{"compound": "ordered W0.5Mo0.5SeTe", "space_group": "P3m1, no. 156", "system": "(0001) plane strained biaxially by -1.5%, remaining dimensions unchanged", "method": "DFT-HSE06", "calculated lowest direct bandgap [eV]": 1.761}
{"compound": "YScIn2N4", "space_group": "Pmm2", "method": "DFT-HSE06", "calculated lowest direct bandgap [eV]": 2.464}
{"compound": "LiCaLaHf3O9", "space_group": "P3m1, no. 156", "method": "SCAN", "calculated lowest direct bandgap [eV]": 4.216}
{"compound": "SnSi2O6", "space_group": "C2, no. 5", "system": "+2% [100] uniaxial strain", "method": "HSE06@PBE", "calculated lowest direct bandgap [eV]": 5.584}
{"compound": "ordered Ge0.25Si0.75O2", "space_group": "Immm, no. 71", "system": "(001) plane strained biaxially by +2.25%", "method": "HSE06@PBE", "calculated lowest direct bandgap [eV]": 5.350}
{"compound": "Al3SbPAs", "space_group": "P3m1", "method": "rSCAN", "calculated lowest direct bandgap [eV]": 0.991}
{"compound": "ordered PdTe0.5Se0.5S", "space_group": "Pc, no. 7", "method": "DFT-HSE06", "calculated lowest direct bandgap [eV]": 1.663}
{"compound": "ZrSi3O8", "space_group": "Fmm2, no. 42", "system": "(100) plane strained biaxially by -1.5%", "method": "GLLB-SC", "calculated lowest direct bandgap [eV]": 9.195}